- amorphous InGaZnO4, O atom (bonded to 1 In, 2 Ga and 1 Zn; 2.68 Å from the defect) at an O vacancy holding two H (charge 0; as two H on metals; the missing O was bonded to 2 Ga and 1 Zn; nearest metals Ga at 1.9 Å, Zn at 2.1 Å, Ga at 2.5 Å, Ga at 3.1 Å and Zn at 3.4 Å): r2SCAN (remark: such values missed their lab check; a learned potential made the glass) C_Q(¹⁷O) 3.05 MHz, quadrupolar asymmetry parameter ηQ 0.67